Computed values

Within PET-OMAD-S (machine-learned potential), O10 Sb1 Ta3 [Pmm2, orthorhombic] (+2.4% strain along [001], no Poisson relaxation) is found to have an E_strained − E_unstrained of 8.520 meV/atom and a tension-positive uniaxial stress of 8.011 GPa.